Calculated properties

bismuth antimonide (No. 160) was studied in r2SCAN+rVV10, where its average volume per atom equals 33.2 A^3/atom.

Within DFT (r2SCAN), Mn3Al5(1 1 6) surface (No. 139) is found to have an electron work function of 4.44 eV.

lithium oxide (No. 225) was studied in hybrid DFT (HSE06), where its calculated energy gap equals 6.65 eV. Measurements on Li2O (Fm-3m) find a band gap of 8.0 eV (single crystal).

Within DFT (r2SCAN), MgHfN2 (No. 141) is found to have a formation energy from the elements of -1.68 eV atom⁻¹.